First-principles data

- bare Mo(110), full inhibitor layer of benzotriazole (bound by benzotriazole → C6H5N3*), 1.54 nm² cell, 2.0 molecules per nm²: r2SCAN+rVV10 (remark: sensitive to the site) mean surface-adsorbate C-Mo bond length 2.45 Å, mean surface-adsorbate N-Mo bond length 2.16 Å, average total Bader charge of the largest chemisorbed fragment of a molecule -2.57 e, supercell dipole moment change from the uninhibited surface, positive when the positive end points to the vacuum 1.01 e Å